First-principles data

| crystal | symmetry | case | functional | result |
|---|---|---|---|---|
| CaZrN<sub>2</sub> | No. 166 | at 4 GPa | DFT (r2SCAN) | change in volume -2.163 % |
| Cd<sub>2</sub>SiGePSbAs<sub>2</sub> | No. 1 | - | MS0 | mean electron mass 0.06 m_e |
| InAsSnS | No. 160 | - | DFT (r2SCAN) | density 5.133 g/cm³; mean distance to the nearest neighbour 2.646 Å; lattice constant a 4.661 Å; lattice constant c 17.57 Å; mean distance from the As site to its 4 nearest neighbours 2.745 Å |
| Zr2As2O | C2/m | - | MACE-MPA-0 (machine-learned potential) | bulk modulus 64 GPa |
| Mo<sub>2</sub>GaC | No. 166 | on the lattice of Cr2GaC | PBEsol+DMFT | largest lasting moment of a d shell in the paramagnet 0.141 μB; largest instantaneous moment of a d shell 1.736 μB; mass enhancement of the quasiparticles 1.098 |
| GeSiC<sub>2</sub> | No. 160 | - | WC | volume 11.8 Å³/atom |
| Pd<sub>7</sub>Cd | No. 225 | - | DFT (r2SCAN) | volume 15.4 Å³/atom |
| Y<sub>2</sub>C | No. 164 | - | PET-OMat-S (machine-learned potential) | energy of formation -0.33 eV/atom |